{"compound": "cubic SiC (3C, F-43m) with 3.12% of the silicon atoms replaced by antimony (1.5×10²¹ cm⁻³)", "system": "periodically repeated neutral dopants, lattice constants fixed at the undoped r2SCAN values, no SOC", "method": "r2SCAN", "remark": "not checked against measurements", "v_doped/v_undoped (band velocity at the Fermi surface, supercell folding corrected)": 0.99, "Bloch spectral weight of the unfolded band at the Fermi level EF [%]": 99, "fraction of the band's weight on antimony at the Fermi surface [%]": 8.2, "pre-doping band weight on the replaced atom at EF [%]": 2.3}
{"compound": "SnO₂ (P42/mnm) doped on the Sn site at an atomic ratio Si/(Si+Sn) of 6.25% (1.7×10²¹ cm⁻³)", "system": "periodically repeated neutral dopants, lattice constants fixed at the undoped r2SCAN values, no SOC", "method": "r2SCAN", "remark": "not checked against measurements", "v_doped/v_undoped (conduction band velocity, supercell folding corrected, at the filling level for one electron per dopant)": 0.98, "retained spectral weight (unfolded conduction band, at the level for 1 electron/dopant) [%]": 97, "Si contribution to the conduction band at the energy reached by filling it with one electron per dopant [%]": 1.2, "host CB weight on the substitution site before doping (at EF for one electron per dopant) [%]": 3.2}
{"compound": "F-43m phase of InP with Ge-for-P substitution at 6.25% of the P positions (doping level 1.2×10²¹ cm⁻³)", "system": "ordered neutral dopants, r2SCAN+rVV10 lattice parameters of the pristine host, spin-orbit coupling neglected", "method": "HSE06 on r²SCAN geometries", "remark": "not checked against measurements; the mass is rough, as the band is strongly mixed", "v_doped/v_undoped (band velocity at the Fermi surface, supercell folding corrected)": 1.05}
{"compound": "F-43m InP host with carbon incorporated at 3.7% of the phosphorus lattice positions (7.3×10²⁰ cm⁻³)", "system": "ordered neutral dopants, r2SCAN+rVV10 lattice parameters of the pristine host, spin-orbit coupling neglected", "method": "LAK on r²SCAN geometries", "remark": "not checked against measurements", "v_doped/v_undoped (band velocity at the Fermi surface, supercell folding corrected)": 0.97, "Bloch spectral weight of the unfolded band at the Fermi level EF [%]": 98, "fraction of the band's weight on carbon at the Fermi surface [%]": 3.7, "pre-doping band weight on the replaced atom at EF [%]": 2.7}
{"compound": "InGaZnO₄:Al (R3m, 11.1% substitution on the In site, [Al] = 1.4×10²¹ cm⁻³)", "system": "non-SOC calculation, crystal with distinct Ga and Zn layers, ordered array of charge-neutral dopants, undoped lattice constants from r2SCAN", "method": "TASK on r²SCAN geometries", "remark": "not checked against measurements", "v_doped/v_undoped (conduction band velocity, supercell folding corrected, at the filling level for one electron per dopant)": 0.98, "retained spectral weight (unfolded conduction band, at the level for 1 electron/dopant) [%]": 98, "Al contribution to the conduction band at the energy reached by filling it with one electron per dopant [%]": 0.5, "host CB weight on the substitution site before doping (at EF for one electron per dopant) [%]": 2.8}
{"compound": "4H polytype of SiC (P6₃mc) with germanium substituted for 2.08% of its silicon atoms (1.0×10²¹ dopants per cm³)", "system": "neutral dopant in a periodic supercell, hexagonal site with 4 C neighbors, undoped r2SCAN lattice parameters, 3m site symmetry, without SOC", "method": "HSE06 on r²SCAN geometries", "remark": "not checked against measurements; another form is close in energy, and other methods may prefer it", "v_doped/v_undoped (conduction band velocity, supercell folding corrected, at the filling level for one electron per dopant)": 1, "retained spectral weight (unfolded conduction band, at the level for 1 electron/dopant) [%]": 99, "Ge contribution to the conduction band at the energy reached by filling it with one electron per dopant [%]": 1.0, "host CB weight on the substitution site before doping (at EF for one electron per dopant) [%]": 1.5}
{"compound": "InGaZnO₄:Si (R3m, 25% substitution on the Zn site, [Si] = 3.1×10²¹ cm⁻³)", "system": "non-SOC calculation, crystal with distinct Ga and Zn layers, ordered array of charge-neutral dopants, undoped lattice constants from r2SCAN", "method": "TASK on r²SCAN geometries", "remark": "not checked against measurements", "v_doped/v_undoped (band velocity at the Fermi surface, supercell folding corrected)": 0.91, "Bloch spectral weight of the unfolded band at the Fermi level EF [%]": 77, "fraction of the band's weight on silicon at the Fermi surface [%]": 1.6, "pre-doping band weight on the replaced atom at EF [%]": 1.9}
{"compound": "InGaZnO₄:Se (R3m, 6.25% substitution on the O site, [Se] = 3.1×10²¹ cm⁻³)", "system": "crystal with Ga and Zn in separate layers, periodic array of neutral dopants, site beside 1 Ga and 3 Zn, at the undoped r2SCAN lattice, site symmetry 3m, no spin-orbit coupling", "method": "HSE06 on r²SCAN geometries", "remark": "not checked against measurements; another form is close in energy, and other methods may prefer it", "v_doped/v_undoped (conduction band velocity, supercell folding corrected, at the filling level for one electron per dopant)": 0.99, "retained spectral weight (unfolded conduction band, at the level for 1 electron/dopant) [%]": 86, "Se contribution to the conduction band at the energy reached by filling it with one electron per dopant [%]": 2.6, "host CB weight on the substitution site before doping (at EF for one electron per dopant) [%]": 2.5}